Simulation summary

| Compound | System | Theory | Remark | Result |
|---|---|---|---|---|
| gas-phase dissociative electron attachment e⁻ + SiH3(NHMe) → SiH3 + NHMe⁻ | - | CCSD(T)//ωB97X-D3(BJ) | not checked against measurements | 0 K thermochemical limit for the reaction 3.64 eV |
| stack of α-In2Se3 (fourfold side down), α-In2Se3 (fourfold side down) and α-In2Se3 (fourfold side up) (bottom to top) in AbBcA BaAcB AcBbA stacking | anion positions in capital letters, lowest atomic plane first | LDA | not checked against measurements; rough, as the gap is nearly or fully closed; a negative gap means that bands overlap | calculated E$_g$ -0.2 eV |
| reaction Ti(N(CH3)2)Cl2* → Ti(N(CH3)2)Cl* + Cl* on N/Ti-terminated TiN(100) | - | harmonic transition-state theory on RPBE//rev-vdW-DF2 | - | decadic logarithm of the forward rate coefficient in s⁻¹ at 200 °C 2.9; decadic logarithm of the forward rate coefficient in s⁻¹ at 300 °C 4.6; decadic logarithm of the forward rate coefficient in s⁻¹ at 400 °C 5.9; log10(k$_{rev}$/s⁻¹) at 300 °C, per site at unit coverages 8.6 |
| wurtzite AlN doped with O (12.5% of anion sites), charge-compensated by cation vacancies (4.17% of cation sites) | unstrained Al$_{46}$N$_{42}$O$_6$ supercell | r2SCAN+rVV10 | - | mass per unit volume 3.225 g/cm³; ω$_{eff}$,⊥ of the polar phonons (⊥ c) 675 cm⁻¹; effective polar optical phonon frequency parallel to the c axis 568 cm⁻¹ |